Calculated properties

[HISS] cubic BAs in F-43m, cubic, Cr atom occupying a B lattice site, total spin moment of 3 μB in the 0 charge state and 4 μB in the -1 charge state (remark: such values missed their lab check): Eem for electron capture at q = 0 (vertical, if radiative) = 0.80 eV, vertical photoionization energy for electron emission from charge state -1 = 1.14 eV, vertical emission energy for radiative hole capture at charge state -1 = 1.01 eV, E_opt (vertical), hole photoionization to the valence band from charge 0 = 1.35 eV
[r²SCAN] rutile SnO2 in P42/mnm, Os on Sn's site, net spin 2 μB at charge +2 and 3 μB at charge +1, in a metastable form at charge +2 (remark: a lower electronic state was found; such energies were too low in their lab check): Eem for electron capture at q = +2 (vertical, if radiative) = 0.78 eV, E_opt (vertical), hole photoionization to the valence band from charge +2 = 1.00 eV
[HSE06] monoclinic HfO2 in P2_1/c, monoclinic, interstitial Ni atom, total spin moment of 0 μB in the +2 charge state and 1 μB in the +1 charge state (remark: a lower electronic state was found; the host also self-traps holes; such energies were too low in their lab check): vertical emission energy for radiative hole capture at charge state +1 = 1.36 eV, E_opt (vertical), hole photoionization to the valence band from charge +2 = 4.06 eV
[HISS] low quartz (SiO2), pair made of a Ge atom occupying a Si lattice site and an O monovacancy, total magnetization (μB): 1 for q = +1, 0 for q = 0, metastable minimum for q = +1 (remark: one charge is never the lowest (negative U); such values missed their lab check): Eem for electron capture at q = +1 (vertical, if radiative) = 4.71 eV, E_opt (vertical), hole photoionization to the valence band from charge +1 = 4.27 eV
[r²SCAN] zincblende CdTe in F-43m, cubic, Re atom occupying a Cd lattice site, total spin moment of 1 μB in the +2 charge state and 0 μB in the +1 charge state (remark: such energies were too low in their lab check): Eem for electron capture at q = +2 (vertical, if radiative) = 0.84 eV, vertical photoionization energy for electron emission from charge state +1 = 1.13 eV, E_opt (vertical), hole photoionization to the valence band from charge +2 = 0.33 eV
[HSE06] wurtzite AlN in P6_3mc, hexagonal, Au atom occupying an Al lattice site, total spin moment of 2 μB in the 0 charge state and 1 μB in the -1 charge state (remark: such energies were too low in their lab check): Eem for electron capture at q = 0 (vertical, if radiative) = 3.05 eV, vertical photoionization energy for electron emission from charge state -1 = 4.14 eV, vertical emission energy for radiative hole capture at charge state -1 = 1.46 eV, E_opt (vertical), hole photoionization to the valence band from charge 0 = 2.55 eV
[HISS] 4H-SiC in P6_3mc, hexagonal, pair made of an As atom occupying a Si lattice site and a vanadium atom occupying a Si lattice site, hk configuration on Si sites, total magnetic moment 0 μ_B for q = +2 and 1 μ_B for q = +1 (remark: the pair isn't bound at some charges; such values missed their lab check): Eem for electron capture at q = +2 (vertical, if radiative) = 2.79 eV, vertical photoionization energy for electron emission from charge state +1 = 3.56 eV, vertical emission energy for radiative hole capture at charge state +1 = 0.13 eV, E_opt (vertical), hole photoionization to the valence band from charge +2 = 0.89 eV
[HSE06] InGaZnO4 in P2/m, Al on Zn's site next to a vacancy of Zn, with its cations ordered, net spin 1 μB at charge +2 and 0 μB at charge +1 (remark: one charge is never the lowest (negative U); such energies were too low in their lab check): Eem for electron capture at q = +2 (vertical, if radiative) = 0.42 eV, E_opt (vertical), hole photoionization to the valence band from charge +2 = 2.60 eV
[r²SCAN] monoclinic ZrO2 in P21/c, C on O's site, on the O site with 3 Zr neighbours at a mean 2.09 Å, net spin 2 μB at charge +2 and 1 μB at charge +1, in a metastable form at charge +1 (remark: one charge is never the lowest (negative U); the spin is unsure; such energies were too low in their lab check): Eem for electron capture at q = +2 (vertical, if radiative) = 0.92 eV, vertical photoionization energy for electron emission from charge state +1 = 2.86 eV
[DD-r2SCAN] hexagonal La2O3 in P-3m1, Si on La's site, net spin 1 μB at charge 0 and 0 μB at charge -1, in a metastable form at charge 0 (remark: one charge is never the lowest (negative U); the host also self-traps holes; such values missed their lab check): vertical emission energy for radiative hole capture at charge state -1 = 2.80 eV, E_opt (vertical), hole photoionization to the valence band from charge 0 = 5.57 eV
[HSE06] wurtzite GaN in P6_3mc, hexagonal, pair made of a Fe atom occupying a Ga lattice site and an In atom occupying a Ga lattice site, total spin moment of 4 μB in the +1 charge state and 5 μB in the 0 charge state (remark: such energies were too low in their lab check): Eem for electron capture at q = +1 (vertical, if radiative) = 2.73 eV, E_opt (vertical), hole photoionization to the valence band from charge +1 = 0.49 eV
[DD-r2SCAN] diamond cubic Si, pair made of Al on a lattice site and Te on a lattice site, total spin moment of 0 μB in the +1 charge state and 1 μB in the 0 charge state (remark: depends on the cell's size; such values missed their lab check): Eem for electron capture at q = +1 (vertical, if radiative) = 0.11 eV, vertical photoionization energy for electron emission from charge state 0 = 0.17 eV, vertical emission energy for radiative hole capture at charge state 0 = 0.97 eV, E_opt (vertical), hole photoionization to the valence band from charge +1 = 1.04 eV
[HISS] beta-Ga2O3, O self-interstitial, total spin moment of 1 μB in the +1 charge state and 0 μB in the 0 charge state (remark: the host also self-traps holes; such values missed their lab check): vertical emission energy for radiative hole capture at charge state 0 = 0.30 eV, E_opt (vertical), hole photoionization to the valence band from charge +1 = 3.88 eV
[HSE06] zincblende GaP in F-43m, cubic, P self-interstitial, total spin moment of 1 μB in the 0 charge state and 0 μB in the -1 charge state (remark: such energies were too low in their lab check): Eem for electron capture at q = 0 (vertical, if radiative) = 0.70 eV, vertical photoionization energy for electron emission from charge state -1 = 1.31 eV, vertical emission energy for radiative hole capture at charge state -1 = 0.95 eV, E_opt (vertical), hole photoionization to the valence band from charge 0 = 1.55 eV
[DD-r2SCAN] zinc-blende ZnSe in F-43m, Se on Zn's site, net spin 1 μB at charge +1 and 0 μB at charge 0 (remark: such values missed their lab check): Eem for electron capture at q = +1 (vertical, if radiative) = 1.55 eV, vertical photoionization energy for electron emission from charge state 0 = 2.49 eV, vertical emission energy for radiative hole capture at charge state 0 = 0.32 eV, E_opt (vertical), hole photoionization to the valence band from charge +1 = 1.26 eV
[HISS] zincblende Si0.5Ge0.5 in F-43m, cubic, pair made of a C atom occupying a Si lattice site and an interstitial H atom, alloy with ordered site occupancy, spin-only moment 0 μ_B at charge state +1, 1 μ_B at charge state 0 (remark: the same atoms are lower as another defect; such values missed their lab check): Eem for electron capture at q = +1 (vertical, if radiative) = 0.97 eV, vertical photoionization energy for electron emission from charge state 0 = 1.23 eV, vertical emission energy for radiative hole capture at charge state 0 = 0.13 eV, E_opt (vertical), hole photoionization to the valence band from charge +1 = 0.38 eV